Computed values

WS2 (space group P63/mmc), Ru migration by the interstitial mechanism, bulk 2H, charge 0, unpaired electrons: 2 / r²SCAN / migration energy in the (0 0 1) plane 0.87 eV
zinc-blende ZnS, N diffusing interstitially, q=+1, unpaired electrons: 2 / HSE (remark: If the spin changes on the way, to 0 unpaired electrons, the barrier in r2SCAN could be as low as 1.32 eV; If the spin changes on the way, to 0 unpaired electrons, the barrier in HSE06 could be as low as 1.35 eV; In r2SCAN, in the smaller cell, this record's own spin lies at only 1.59 eV at the highest saddle of the path with 0 unpaired electrons) / 3D migration barrier 1.99 eV
Ca2Pd2In(110) surface (space group #15), 2 Ca termination above Pd / r²SCAN / work function Φ 2.76 eV
rutile TiO2(101) surface (space group #136), O termination above Ti, from the bulk band edges / r²SCAN / electron affinity χ 4.73 eV [lab value: TiO2 (rutile, P42/mnm): electron affinity 4 eV (single crystal, vacuum-reduced n-type, derived using Au work function 4.9 eV, Au Schottky barrier height)]
Zn2Si2As3P (space group #5), Al-for-Zn substitution / HSE / (+1/0) charge transition level above the VBM 1.76 eV / (+1/0) charge transition level below the CBM 0.03 eV
HfZrO4(110) surface (space group #109), 2 O termination above HfZr, from the bulk band edges / r²SCAN / ionisation energy 7.85 eV
MgGa2GeN4 (space group #121), N-site vacancy, in the growth regime where the defect forms most readily / r²SCAN with HSE06 band edges / E_form (EF at midgap) 1.63 eV
Hf2TiN2 (space group #12), dilute O-for-N substitution / r²SCAN (remark: with a chemical potential of -3.84 eV for the replaced atom) / E_sol relative to the pure solute element -5.15 eV
CrO2(001) surface (space group #62), 2 O termination above Cr / r²SCAN / work function Φ 6.67 eV
GdMn4Al8 (space group I4/mmm), (110) surface, ending in 2 Mn over 2 Al / r²SCAN / work function Φ 4.00 eV
MgCd3Se4 (space group #215), Se-site vacancy, in the growth regime where the defect forms most readily / r²SCAN+rVV10 with HSE06 band edges / ΔEf(q = +2) with the Fermi energy at the VBM -0.49 eV / ΔEf(q = +1) with the Fermi energy at the VBM 1.12 eV / ΔEf(q = 0) with the Fermi energy at the VBM 1.72 eV / ΔEf(q = -1) with the Fermi energy at the VBM 4.17 eV / ΔEf(q = -2) with the Fermi energy at the VBM 6.72 eV
CuMg6ZnO8(001) surface (space group #123), CuMgO2 termination above Mg2O2 / r²SCAN / work function Φ 4.49 eV